At the scalar-relativistic r2SCAN level, an isolated pair of neutral Ca and Fe atoms (lowest electronic state found, spin-unrestricted) shows a net unpaired electron count at an internuclear distance of 0.5 Å of 2, a net unpaired electron count at an internuclear distance of 0.6 Å of 0.00, a net unpaired electron count at an internuclear distance of 0.7 Å of 0.00, a net unpaired electron count at an internuclear distance of 0.8 Å of 0.00, a net unpaired electron count at an internuclear distance of 0.9 Å of 0.00 and a net unpaired electron count at an internuclear distance of 1 Å of 0.00.
According to scalar-relativistic MP2, the O + W system (two neutral atoms in free space) (lowest unrestricted SCF solution located) (remark: unlike r2SCAN's) has a net unpaired electron count at an internuclear distance of 0.8 Å of 0.00, a net unpaired electron count at an internuclear distance of 1 Å of 2, a net unpaired electron count at an internuclear distance of 1.1 Å of 2, a net unpaired electron count at an internuclear distance of 1.2 Å of 2, a net unpaired electron count at an internuclear distance of 1.3 Å of 2 and a net unpaired electron count at an internuclear distance of 1.4 Å of 2.